Q: What does r²SCAN give for the Al_{Ga}–Si_{Ga} pair in alpha-GaN (charge +1, Cs symmetry, local vibrational mode: the 5th highest of 9 found about its light atoms, shared by the defect's Al and Si, in a phonon gap) (remark: further local modes may be missing)?
A: The share of the mode's kinetic energy (on the defect's Al) is 0.31, the share of the mode's kinetic energy (on the defect's Si) is 0.25, the share of the mode's kinetic energy (on an N 1.78 Å from the defect's Si, the highest in share of 3 such) is 0.06, the share of the mode's kinetic energy (on an N 1.78 Å from the defect's Si, the 2nd highest in share of 3 such) is 0.06, the share of the mode's kinetic energy (on an N 1.78 Å from the defect's Si, the 3rd highest in share of 3 such) is 0.06 and the share of the mode's kinetic energy (on an N 1.79 Å from the defect's Si) is 0.04.

Task: estimate the r²SCAN result for C on O's site next to F on O's site in alpha-Al2O3 in R-3c (charge -3, C1 symmetry, local vibrational mode: the 2nd highest of 2) (remark: may lie within the host's longitudinal optical band).
Answer: share of the mode's kinetic energy (on the defect's C) 0.54, share of the mode's kinetic energy (on an Al 1.91 Å from the defect's C) 0.04, share of the mode's kinetic energy (on an Al 1.78 Å from the defect's F) 0.02 and angle of the motion from the c axis (for the defect's C) 81 degrees

Task: estimate the r²SCAN result for the P_{Ge}–Vac_{O} pair in alpha-quartz GeO₂ (charge -1, C1 symmetry, local vibrational mode: the 7th highest of 7, in a phonon gap).
Answer: share of the mode's kinetic energy (on an O 1.59 Å from the defect's P) 0.27, share of the mode's kinetic energy (on an O 1.48 Å from the defect's P) 0.14, share of the mode's kinetic energy (on the defect's P) 0.13, share of the mode's kinetic energy (on a nearby Ge, the higher in share of 2 such) 0.08, share of the mode's kinetic energy (on an O 1.55 Å from the defect's P) 0.07 and share of the mode's kinetic energy (on an O 1.58 Å from the defect's P) 0.06

Task: estimate the r²SCAN result for the Cu_{Zn}–N_{O} pair in zincite (OZn) (charge -1, C3v symmetry, local vibrational mode: the highest of 2, 2-fold degenerate) (remark: may lie within the host's longitudinal optical band).
Answer: share of the mode's kinetic energy (on the defect's N) 0.81, share of the mode's kinetic energy (on a Zn 1.92 Å from the defect's N, the higher in share of 2 such) 0.03 and share of the mode's kinetic energy (on a Zn 1.92 Å from the defect's N, the lower in share of 2 such) 0.03

Q: What does r²SCAN give for B on Mg's site next to Sc on Mg's site in MgO in Fm-3m (charge +2, Cs symmetry, local vibrational mode: the highest of 4)?
A: The share of the mode's kinetic energy (on the defect's B) is 0.74, the share of the mode's kinetic energy (on an O 1.41 Å from the defect's B, the higher in share of 2 such) is 0.12, the share of the mode's kinetic energy (on an O 1.41 Å from the defect's B, the lower in share of 2 such) is 0.10 and the angle of the motion from a ⟨110⟩ direction (for the defect's B) is 7 degrees.

Q: What does r²SCAN give for P on In's site next to P on In's site in zinc-blende InP in F-43m (charge +2, Cs symmetry, local vibrational mode: the 4th highest of 12 found about its light atoms, shared by the defect's P and P) (remark: the defect has a further local mode, which wasn't calculated; further local modes may be missing; may depend on the cell's size and k-points)?
A: The share of the mode's kinetic energy (on the defect's P with the shorter distance to its nearest P) is 0.44, the share of the mode's kinetic energy (on a P 2.28 Å from the defect's P, the higher in share of 2 such) is 0.12, the share of the mode's kinetic energy (on the defect's P with the longer distance to its nearest P) is 0.12, the share of the mode's kinetic energy (on a P 2.28 Å from the defect's P, the lower in share of 2 such) is 0.12, the share of the mode's kinetic energy (on a P 2.29 Å from the defect's P, the higher in share of 2 such) is 0.04 and the share of the mode's kinetic energy (on a P 2.29 Å from the defect's P, the lower in share of 2 such) is 0.04.

Q: What does r²SCAN give for the Ta_{Hf}–Hᵢ pair in ordered Hf₀.₅Zr₀.₅O₂ in Pc, #7 (polar orthorhombic phase, Hf and Zr in alternate (001) planes, charge -1, C1 symmetry, local vibrational mode: the highest of 3, mainly a stretch of Ta-H)?
A: The share of the mode's kinetic energy (on the defect's H) is 0.99.

Q: What does r²SCAN give for the C_{N}–Hᵢ pair in wurtzite AlN in P6₃mc, #186 (charge +4, C1 symmetry, local vibrational mode: the 2nd highest of 4, a bend or wag of H across its bond to C) (remark: the structure may be metastable in r2SCAN)?
A: The share of the mode's kinetic energy (on the defect's H) is 0.88, the share of the mode's kinetic energy (on the defect's C) is 0.07, the share of the mode's kinetic energy (on an N 1.50 Å from the defect's C) is 0.04 and the angle of the motion from the c axis (for the defect's H) is 12 degrees.

Task: estimate the r²SCAN result for the C_{As}–Te_{As} pair in CuAu-type In₀.₅Ga₀.₅As (In and Ga in alternate (001) planes (the real alloy is mostly random), charge 0, Cs symmetry, local vibrational mode: the 2nd highest of 3, mainly a stretch of Ga-C).
Answer: share of the mode's kinetic energy (on the defect's C) 0.94, share of the mode's kinetic energy (on a Ga 2.05 Å from the defect's C) 0.05 and angle of the motion from the c axis (for the defect's C) 40 degrees

Task: estimate the r²SCAN result for Si on In's site next to Si on In's site in bixbyite In2O3 in Ia-3 (charge +2, C1 symmetry, local vibrational mode: the 6th highest of 8 found about its light atoms) (remark: further local modes may be missing).
Answer: share of the mode's kinetic energy (on the defect's Si with the shorter distance to its nearest O) 0.44, share of the mode's kinetic energy (on an O 1.70 Å from the defect's Si, the higher in share of 2 such) 0.30, share of the mode's kinetic energy (on an O 1.70 Å from the defect's Si, the lower in share of 2 such) 0.10, share of the mode's kinetic energy (on an O 1.69 Å from the defect's Si) 0.03 and angle of the motion from a ⟨110⟩ direction (for the defect's Si with the shorter distance to its nearest O) 16 degrees

Q: What does r²SCAN give for the Mg_{Si}–Sc_{Si} pair in 4H-CSi in P6₃mc, #186 (4H polytype, charge -1, Cs symmetry, local vibrational mode: the highest of 3, mostly of atoms other than the defect's Mg, in a phonon gap) (remark: the ground state's spin is unsure)?
A: The share of the mode's kinetic energy (on a C 2.05 Å from the defect's Mg) is 0.29, the share of the mode's kinetic energy (on a nearby C, the highest in share of 3 such) is 0.17, the share of the mode's kinetic energy (on a nearby C, the 2nd highest in share of 3 such) is 0.16, the share of the mode's kinetic energy (on a nearby C, the 3rd highest in share of 3 such) is 0.05 and the share of the mode's kinetic energy (on the defect's Mg) is 0.04.

Q: What does r²SCAN give for the Na_{Cd}–Hᵢ pair in sphalerite-type CdTe (charge 0, C3v symmetry, local vibrational mode: the 4th highest of 4, mostly of atoms other than the defect's H and Na, 2-fold degenerate) (remark: may lie within the host's longitudinal optical band)?
A: The share of the mode's kinetic energy (on a Cd 3.23 Å from the defect's Na, the highest in share of 3 such) is 0.09, the share of the mode's kinetic energy (on a Cd 3.23 Å from the defect's Na, the 2nd highest in share of 3 such) is 0.09, the share of the mode's kinetic energy (on a Cd 3.23 Å from the defect's Na, the 3rd highest in share of 3 such) is 0.08, the share of the mode's kinetic energy (on a Te 3.00 Å from the defect's Na, the highest in share of 3 such) is 0.08, the share of the mode's kinetic energy (on a Te 3.00 Å from the defect's Na, the 2nd highest in share of 3 such) is 0.08 and the share of the mode's kinetic energy (on a Te 3.00 Å from the defect's Na, the 3rd highest in share of 3 such) is 0.08.